[r2SCAN+rVV10] a 4-atom Bi cluster on hydroxylated α-Al2O3(0001), with 15.3 bridging OH per nm², lowest flat-lying form (remark: the flat form isn't level): shortest Bi-Bi distance in the cluster = 2.94 angstrom, minimum distance to surface O atoms = 2.98 angstrom, Q_Bader of the cluster = 0.08 e, ms of the cluster (Hirshfeld, net) = 0.1 Bohr magnetons, cluster/support interaction energy with the isolated cluster kept at its adsorbed geometry (positive for attraction) = 0.87 eV